Calculated properties

α-cristobalite SiO2(101) with 4.9 single silanols per nm², surface O atom (bonded to H and Si, and to Zr of the adsorbate; 0.1 Å above the adsorbate-free surface's top heavy atom) beside the adsorbed product of the step O-Zr(NMe2)3* + H → O-Zr(NMe2)2(NMeCH2)* + H2 (earlier: Zr(NMe2)4 binds at O-H and loses NMe2 as HNMe2), coverage 0.61 per nm²
functional: HSE06 ΔSCF on r2SCAN+rVV10 geometries
remark: its lab check passed, but had no case like this; the product may have lower forms
core-level O 1s binding energy (from the vacuum level of the adsorbate-free surface, calibrated to one measured line): 538.99 eV
core-level O 1s binding-energy shift (relative to the substrate's own line): 1.04 eV

clean Cu2O(111) surface, surface O atom (bonded to 3 Cu, and to Hf of the adsorbate; 0.1 Å above the adsorbate-free surface's top heavy atom) beside intact adsorbed HfCp(NMe2)3, at a coverage of 0.81/nm²
functional: r2SCAN ΔSCF on r2SCAN+rVV10 geometries
remark: its lab check passed, but had no case like this; another termination may be more stable; the surface is metastable, as it has a lower form; partly dissociated, with a bond stretched by over 18%
core-level O 1s binding energy (from the vacuum level of the adsorbate-free surface, calibrated to one measured line): 536.08 eV
core-level O 1s binding-energy shift (relative to the substrate's own line): 0.35 eV
initial-state part of the O 1s shift (relative to the substrate's own line): 0.08 eV
final-state (screening) part of the O 1s shift (relative to the substrate's own line): 0.27 eV